DFT results

r²SCAN gives SrZn2Sn2 [I4/mmm] a magnitude of the Zn quadrupole coupling constant of 14.2 MHz, a maximum zinc nuclear quadrupole resonance (NQR) frequency of 4.25 MHz, a zz component of the Sn electric-field-gradient tensor in its principal axis system of -18.0 ×10²¹ V/m² and a tin electric field gradient (EFG) asymmetry parameter of 0.00.
r2SCAN+rVV10 gives TiTlCsCl6 [#149] a magnitude of the Cl quadrupole coupling constant of 16.2 MHz and a maximum chlorine nuclear quadrupole resonance (NQR) frequency of 8.30 MHz.
r²SCAN predicts that Ga2ZnSc8 [#12] has a magnitude of the Ga quadrupole coupling constant of 13.3 MHz and a maximum gallium nuclear quadrupole resonance (NQR) frequency of 7.44 MHz.
r²SCAN predicts that Sn4RuBa [#140] has a magnitude of the Ru quadrupole coupling constant of 10.7 MHz, a maximum ruthenium nuclear quadrupole resonance (NQR) frequency of 3.21 MHz, a zz component of the Sn electric-field-gradient tensor in its principal axis system of 16.0 ×10²¹ V/m² and a tin electric field gradient (EFG) asymmetry parameter of 0.38.
r²SCAN predicts that BaCaAl4 [P-3m1] has a magnitude of the Ca quadrupole coupling constant of 0.431 MHz and a maximum calcium nuclear quadrupole resonance (NQR) frequency of 0.092 MHz.
r²SCAN gives EuCoOSe [P63mc] a magnitude of the O quadrupole coupling constant of 1.90 MHz, a maximum oxygen nuclear quadrupole resonance (NQR) frequency of 0.569 MHz, a zz component of the Se electric-field-gradient tensor in its principal axis system of -1.90 ×10²¹ V/m² and a selenium electric field gradient (EFG) asymmetry parameter of 0.00.
r²SCAN gives Al11MnLa [#12] a magnitude of the Mn quadrupole coupling constant of 5.59 MHz and a maximum manganese nuclear quadrupole resonance (NQR) frequency of 1.67 MHz.
r2SCAN+rVV10 predicts that C12H7N3OS [#9] has a magnitude of the S quadrupole coupling constant of 37.7 MHz and a maximum sulfur nuclear quadrupole resonance (NQR) frequency of 20.8 MHz.